According to r2SCAN+rVV10, rock salt Zn0.67Mg0.33O with Ca on 8.33% of the cation sites (stress-free, one quasi-random Zn28Mg16Ca4O48 cell) has an effective coordination number of Zn of 5.9, a mean bond length of Zn of 2.136 Å, an effective coordination number of Mg of 5.9, a mean bond length of Mg of 2.111 Å, an effective coordination number of Ca of 6.0 and a mean bond length of Ca of 2.254 Å. According to HSE06, interstitial O in the Si4O5N2/Si(001) interface region (2.7 Å into the amorphous Si4O5N2 from interface 1, bonded to 1 N + 1 Si at charge 0, bonded to 2 Si at charge -2, Fermi level at the VBM of Si, against O2 molecules) (remark: one site in one model; not checked against measurements) has a formation energy (charge 0) of 0.20 eV and a formation energy (charge -2) of 1.22 eV. At the LDA level, a CuInP2S6-type monolayer of AgBiP2Se6 in its polar form (polar form with dipole up, applied vertical field D/ε0, positive upward, atoms fixed) (remark: not checked against measurements) shows a computed band gap at 2 V/nm of 1.394 eV. At the optB88-vdW//rev-vdW-DF2 level, an adlayer of N(CH3)2 on Al/Cu-terminated η2-CuAl(001) (axes b < c < a) (1.23 nm² cell) (remark: not checked against measurements) shows a mean formation energy per adsorbate (0.8 per nm², against CH4(g), NH3(g) and H2(g)) of 0.58 eV, a mean formation energy per adsorbate (1.6 per nm², against CH4(g), NH3(g) and H2(g)) of 0.57 eV and a mean formation energy per adsorbate (5.7 per nm², against CH4(g), NH3(g) and H2(g)) of 1.25 eV. At the r2SCAN+rVV10 level, a free-standing (011) slab of polar orthorhombic (Pca21) ZrO2 with 6 cation layers (P ∥ c, 3 H2O(ads) per face and 1 H⁺ transferred (+ face → − face) per 38 Å² cell) (remark: not checked against measurements; some molecules are loosely bound and turn easily; sensitive to the arrangement of H; the k-mesh can miss a band edge) shows an ionisation energy (polarization's negative face) of 6.84 eV, an electron affinity (polarization's positive face) of 1.55 eV and an electron affinity (polarization's negative face) of 2.33 eV. According to r2SCAN ΔSCF on r2SCAN+rVV10 geometries, a C atom (in a molecule with no bond to the surface; bonded to 2 H, C and Si) of intact adsorbed (3-aminopropyl)triethoxysilane on β-Si3N4(0001) surface with 6.0 NH2 and 6.0 NH groups per nm² (coverage 0.67 × 10¹⁴ cm⁻²) (remark: not checked against measurements) has a core-level C 1s binding-energy shift (relative to C bonded to 2 H, C and Si in gaseous APTES) of -0.68 eV, an initial-state part of the C 1s shift (relative to C bonded to 2 H, C and Si in gaseous APTES) of 0.15 eV and a final-state (screening) part of the C 1s shift (relative to C bonded to 2 H, C and Si in gaseous APTES) of -0.83 eV. At the transition-state theory on PBEsol level, a stepped Nb(110) surface with a single Sn adatom at a close-packed step (remark: the same calculation in r2SCAN+rVV10 missed its lab check on barriers) shows a rate per path of hopping on the terrace (25 °C) of 1.3e+08 s⁻¹, a rate per path of hopping on the terrace (100 °C) of 8.2e+08 s⁻¹, a rate per path of hopping on the terrace (250 °C) of 6.9e+09 s⁻¹ and a rate per path of hopping on the terrace (400 °C) of 2.3e+10 s⁻¹. At the RPBE on r2SCAN geometries level, a Ni(Al) center in cubic Mo3Al [Pm-3n, no. 223] (chemical potentials bounded by the elemental phases or spontaneous vacancy formation, competing compounds not considered) (remark: not checked against measurements) shows a solution energy (Mo-rich, Ni from bulk Ni) of 0.16 eV and a solution energy (Al-rich, Ni from bulk Ni) of 1.09 eV. At the rev-vdW-DF2 with HSE06 band edges level, a C(P) center in cubic InAl3P4 [P-43m, no. 215] (ordered alloy, chemical potentials referenced to the elemental phases) (remark: not checked against measurements) shows a formation energy with Fermi level in mid gap of 2.02 eV and a most stable charge with Fermi level in mid gap of -1 e. According to LAK on r2SCAN geometries, an O atom (bonded to 3 Ga; 3.25 Å from the defect) at interstitial H (charge -1; as a hydroxyl; nearest metals Ga at 2.5 Å, Ga at 2.5 Å, Ga at 2.8 Å, Ga at 2.9 Å and Ga at 3.1 Å) in Ga2O3 in the amorphous state (remark: such values missed their lab check; a learned potential made the glass; metals trap two of the electrons) has a quadrupole coupling C_Q of ¹⁷O of 5.69 MHz. According to HSE06, La on Hf's site next to Nb on Hf's site in monoclinic HfO2 [P21/c] (in its lowest form at each charge) (remark: not checked against measurements) has a transition level above valence band (+1/0) of 0.61 eV, a pressure coefficient of the transition level's height above the valence band (+1/0) of -3 meV/GPa and a pressure coefficient of the transition level's depth below the conduction band (+1/0) of 3 meV/GPa. At the rev-vdW-DF2 level, the band of the O-H stretch of OH bonded to three Al (one mode per cell) at the reacting site after the step O-H* + HfCl4 → O-HfCl3* + HCl on hydroxylated α-Al2O3(1-102) with terminal and bridging OH densities of 4.1 and 4.1 nm⁻² (computational cell 1.2 nm² in area) (remark: the product may have lower forms) shows a mean length of the stretching bonds of 0.975 Å. At the r2SCAN ΔSCF level, a Fe(i) center in 4H-SiC (4H polytype, charge +2, atom: Fe with 6 Si at 2.11 to 2.62 Å and 6 C at 2.13 to 2.18 Å, part of the defect) (remark: such values missed their lab check, which had only other elements) shows a core-level Fe 2p binding-energy shift (relative to interstitial Fe at charge -2) of 4.92 eV, an initial-state part of the Fe 2p shift (relative to interstitial Fe at charge -2) of 4.33 eV and a final-state (screening) part of the Fe 2p shift (relative to interstitial Fe at charge -2) of 0.59 eV. According to HSE06, a Ce(Al) center in monoclinic Al7BN8 [Cm, no. 8] (ordered compound, not a random alloy, Wyckoff site 4b, 4 × N at d_avg = 1.90 Å) (remark: less sure for a partly filled d or f shell; a charge may not be stable; the host's gap may be too narrow; not checked against measurements) has a transition level above valence band (+2/+1) of 0.27 eV, a transition level below conduction band (+2/+1) of 4.78 eV, a transition level above valence band (0/-1) of 4.43 eV and a transition level below conduction band (0/-1) of 0.61 eV. At the TASK on r2SCAN geometries level, In2O3 (Ia-3) with Ta on 1.56% of the In sites (4.8×10²⁰ cm⁻³) (periodic array of neutral dopants, site beside 6 O, at the undoped r2SCAN lattice, site symmetry 2, no spin-orbit coupling) (remark: not checked against measurements; another form is close in energy, and other methods may prefer it) shows a Fermi level above the conduction band edge of 1.097 eV. At the rev-vdW-DF2 level, N absorbed interstitially below the stepped Mo(321) surface (N coverage 5.4 atoms/nm² (3 per cell), most weakly bound atom at its most stable site 2.15–4.3 Å below the surface, the rest staying adsorbed) (remark: a whole plane shifted sideways, so it may depend on the slab's size) shows a largest displacement of a host atom (in the cell, from all its N atoms together) of 0.86 Å and a strain energy of the host lattice (in the cell, from all its N atoms together) of 2.65 eV. According to PBEsol on r2SCAN geometries, amorphous Ta50Si20N30 with one Ta atom replaced by Sb (average over sites) (remark: not checked against measurements; a learned potential made the glass) has a substitution energy (against bulk Sb and bulk Ta) of 2.85 eV. At the PW6B95-D3(BJ)//ωB97X-D3(BJ) level, the gas-phase protolysis ReF6 + HCl → ReClF5 + HF (remark: the same calculation in ωB97M-V missed its lab check on transition metals' reaction enthalpies; strong spin-orbit coupling is left out) shows a reaction enthalpy at 298 K of 4.2 kJ/mol. According to ωB97X-D3(BJ), the product complex for the gas-phase ligand-exchange reaction WO(C2H5)F3 + Zn(C2H5)2 → WO(C2H5)2F2 + Zn(C2H5)F (in the singlet electronic state) has an entropy at 298 K and 1 bar relative to the separated reactants of -183.1 J/(mol K), a F-Zn distance (additional bond between the two reactants) of 1.97 Å, a F-Zn Mayer bond order (additional bond between the two reactants) of 0.36 and a total Hirshfeld charge on the first reactant's atoms of -0.28 e. According to r2SCAN ΔSCF on r2SCAN+rVV10 geometries, a surface Zn atom (bonded to O and F, and to C of the adsorbate; 0.1 Å below the adsorbate-free surface's top heavy atom) beside reacted InMe3 (split into C2H6In (on F and O) and CH3 (on Zn)) on fluorinated wurtzite ZnO(10-10) with 11.9 F per nm² (coverage 0.75 × 10¹⁴ cm⁻²) (remark: its lab check passed, but had no case like this; the surface is metastable, as it has a lower form; its calibration, in a metal, may not carry over; other products may be lower) has a core-level Zn 2p3/2 binding energy (from the vacuum level of the adsorbate-free surface, calibrated to one measured line) of 1028.54 eV. At the HSE06 on r2SCAN+rVV10 geometries level, perovskite SrZrO3 with 1 Na for Sr and 1 F for O in 8 formula units (lowest arrangement found, stress-free, space group Pm) (remark: not checked against measurements) shows a computed band gap of 5.37 eV. According to binary-encounter-Bethe (BEB) theory on G0W0 levels//ωB97X-D3(BJ), gaseous TeO2F2 (name: difluorodioxotellurium) (remark: not checked against measurements) has an electron energy at the peak of the ionization cross section of 101 eV. At the ωB97M-V//ωB97X-D3(BJ) level, the gas-phase abstraction SnCl2 + SiCl3 → SnCl + SiCl4 (remark: this method missed its lab check on activation energies) shows an activation enthalpy at 298 K (from separated reactants, doublet path) of -30.1 kJ/mol. At the HSE06 on r2SCAN geometries level, an O atom (bonded to 2 In and 2 Zn at 2.01 to 2.32 Å) in amorphous indium zinc oxide with an atomic In:Zn ratio of 1:5 (quenched structure 4, no defects) (remark: such values missed their lab check; a learned potential made the glass) shows a quadrupole coupling C_Q of ¹⁷O of 3.75 MHz.